First-principles data

monoclinic hafnia, N atom occupying an O lattice site complexed with a Ti atom occupying a Hf lattice site, global-minimum configuration found for each charge state by DD-r²SCAN (remark: its two charges lie on unlike sites or axes; not checked against measurements) → (-1/+2) level relative to the valence band maximum 2.33 eV, shift per unit pressure of the (+2/-1) defect level measured from the valence band edge, ET − EV 3 meV/GPa, pressure coefficient of the energy separation from the (+2/-1) level up to the CBM 5 meV/GPa
Ti on Mo's site in free-standing monolayer 2H-MoTe2 by HSE (remark: such values missed their lab check) → (-1/0) level relative to the valence band maximum 0.66 eV, (-1/0) level's depth below the conduction band minimum 0.91 eV, defect level ε(0/-1) with respect to the vacuum level -4.56 eV, (-2/-1) level relative to the valence band maximum 1.33 eV, (-2/-1) level's depth below the conduction band minimum 0.24 eV, defect level ε(-1/-2) with respect to the vacuum level -3.89 eV
α-quartz silica (space group P3₂21), Cu at an interstitial site, global-minimum configuration found for each charge state by HSE (remark: not checked against measurements) → (+1/+2) level relative to the valence band maximum 1.35 eV
orthorhombic ZrO₂ (zirconium dioxide) (space group Pca2₁), Pt at an interstitial site by G0W0@r²SCAN + r²SCAN relaxation energies (remark: a lower state may be missing; the guest may have taken a host atom's site; spin-orbit coupling matters here, and is left out; less sure for a partly filled d or f shell; the carriers may be the host's own; a charge may not be stable; the host's gap may be too narrow; not converged with the cell's size; not checked against measurements) → (-4/-2) level relative to the valence band maximum 5.32 eV